First-principles data

Compound & Space group & Method & Result \\
\hline
LuOBr & P4/nmm & r2SCAN+rVV10 & average partial charge on lutetium by Bader partitioning 2.16 e; average partial charge on oxygen by Bader partitioning -1.40 e; average partial charge on bromine by Bader partitioning -0.76 e \\
AlGe & Cm & DFT-r2SCAN & Al 3p partial density of states at the Fermi level per eV per Al atom 0.091; Ge 4s partial density of states at the Fermi level per eV per Ge atom 0.030; Ge 4p partial density of states at the Fermi level per eV per Ge atom 0.27 \\
CsPuSnCl6 & P312 & r2SCAN+U & volume per atom 39 Å³ per atom \\
CeNi5In & P63/mmc & DFT-r2SCAN & spontaneous magnetization 0.078 T; spin polarization at the Fermi level -46 % \\
YScO2 & R-3m & DFT-r2SCAN & reflectance dip wavelength 420 nm; reflectance at the dip 10 % \\
NiGa2S4 & C2 & DFT-r2SCAN & average partial charge on nickel by Bader partitioning 0.84 e; average partial charge on gallium by Bader partitioning 1.31 e; average partial charge on sulfur by Bader partitioning -0.86 e \\
NaCu2U2S6 & P-1 & DFT-r2SCAN & volume per atom 23 Å³ per atom \\
normal spinel Mg2SnO4 & - & DFT-r2SCAN & heat of formation -2.5 eV atom⁻¹ \\
RbTl2CaCl5 & Immm & r2SCAN+rVV10 shifted to the HSE06 gap & photon energy hν at the 1 per micron onset of direct absorption 4.98 eV; calculated energy difference ΔE (absorption onset minus band gap) 0.01 eV; photon energy hν at the 10 per micron onset of direct absorption 5.41 eV; optical absorption coefficient for vertical transitions at a wavelength of 589 nm 0.00 per μm; photovoltaic efficiency limit of a 0.5 μm film from direct optical transitions 0.0 % \\
Mo(O2)F5 & Immm & r2SCAN+rVV10 & mean Mo Bader volume 9.2 Å^3; mean O Bader volume 15.5 Å^3; mean F Bader volume 15.5 Å^3 \\
Hf4Mn3Rh & P2/m & DFT-r2SCAN & principal EFG component V_zz at the Rh site -1.66 ×10²¹ V/m²; Rh quadrupolar asymmetry parameter η_Q 0.01 \\
Na3BrCl2 & P-3m1 & DFT-r2SCAN & volume per atom 23 Å³ per atom \\